Simulation summary

| compound | space group | system | method | remark | result |
|---|---|---|---|---|---|
| BaSiP₂O₈ | C2/m | point defect S_O (4-fold site), substitution level 1/24 | HSE06 | - | substitution energy E_sub 3.39 eV |
| Cd₆MgZnS₆Se₂ | Fmm2 | - | r2SCAN | - | formation energy -0.90 eV per atom |
| Au₇Cu₂ | P-31m | point defect Zn_Au (next to 6 Au and 6 Cu), substitution level 1/21 | PET-OMat-S (machine-learned potential) | - | substitution energy E_sub -0.47 eV |
| B19 MoRh | Pmma | (100) facet, 13.1 Å slab | LDA | - | D(E) averaged from about 0.2 eV below to about 0.2 eV above E_F 0.822 states/eV per atom |
| Mg₃BN₃ (magnesium boron nitride) | P4/mmm | (110) facet, 8.7 Å slab | LDA | doubtful: it includes the strain energy of another functional's geometry | surface energy γ 0.94 J m-2 |
| MgCd₂Hg₂Te₅ | Imm2 | (010) facet, 6.9 Å slab | r2SCAN | - | E_vac − E_VBM 5.30 eV |
| LiYF₄ (YLF) | I4₁/a | (001) facet, 13.3 Å slab | HISS | doubtful: it includes the strain energy of another functional's geometry | surface energy γ 0.76 J m-2 |
| RbSrCl2Br | P4/mbm | (100) surface, 3.8 Å film | WC | - | E_vac − E_VBM 5.98 eV |